Crystal & Symmetry & System & Functional & Result \\
\hline
In4TeSe2S & P3m1 & Br substituting for S, 1 in 4 & PBE+D3(BJ) & lattice parameter along the a axis 4.105 Å; cell parameter along the c axis 16.82 Å; mean distance between the dopant and its 3 nearest neighbours 2.855 Å; change in average atomic volume 1.350 % \\
Mg$_{3}$CdO$_{4}$ & #123 & Fe atom occupying a Mg lattice site (FeMg) (site 2 of 2), -2% biaxial strain in the (001) plane, 1/12 doping & PBEsol & lattice parameter along the a axis 4.308 Å; cell parameter along the c axis 4.480 Å; mean distance between the dopant and its 6 nearest neighbours 2.210 Å; change in average atomic volume 0.235 % \\